| formula | symmetry | system | theory | remark | E$_{surf}$ [J/m²] |
|---|---|---|---|---|---|
| Nb$_3$Pt$_2$Ti$_4$ | P-3m1 | (0001) slab, 8.4 Å film | PET-OMat-S (machine-learned potential) | - | 3.10 |
| BPtV | Cmcm | (001) slab, 10.2 Å film | r2SCAN | - | 2.93 |
| La$_2$MgZn | P4/mmm | (110) slab, 8.0 Å film | HISS | doubtful: it includes the strain energy of another functional's geometry | 0.85 |
| CdPb$_3$Te$_4$ | R-3m | (11-20) slab, 9.0 Å film | HSE06 | - | 0.16 |
| orthorhombic AgNbSe₃(100) surface | Cmcm, orthorhombic | 6.9 Å film | PBEsol | - | 0.72 |
| Br$_6$KNaTe | P312 | (11-20) slab, 11.0 Å film | PBEsol | - | 0.24 |
| Al$_2$Ti | Pmmn | (010) slab, 9.4 Å film | PET-OMat-S (machine-learned potential) | - | 1.45 |
| K$_2$O$_4$PTl | Imm2 | (100) slab, 5.7 Å film | PBEsol | - | 0.29 |
| ZrRuAl | P-62m | (10-10) surface, 21.0 Å film | r²SCAN+SOC | doubtful: it includes the strain energy of another functional's geometry | 1.88 |
| IrRu$_2$Sc$_3$ | P4/mmm | (110) slab, 4.5 Å film | PET-OMAD-S (machine-learned potential) | - | 1.96 |
| MgZnSe2 | I-42d | (110) surface, 6.2 Å film | PET-OMat-S (machine-learned potential) | - | 0.40 |
| Co$_6$ScTi$_5$ | Immm | (001) slab, 6.3 Å film | PBEsol | - | 2.27 |
| CaAg2Sn | Pmmn | (100) surface, 12.2 Å film | HSE06 | doubtful: it includes the strain energy of another functional's geometry | 0.69 |
| AuGeLaZn$_2$ | I4mm | (100) slab, 6.3 Å film | r²SCAN+SOC | doubtful: the cell's symmetry or starting geometry may have kept it from a lower structure | 1.23 |
| tetragonal K₂NaScF₆(100) surface | I4/m, tetragonal | 8.9 Å film | HSE06 | - | 0.58 |
| AlCu$_2$Pt | F-43m | (110) slab, 6.3 Å film | HSE12s | doubtful: it includes the strain energy of another functional's geometry | 1.45 |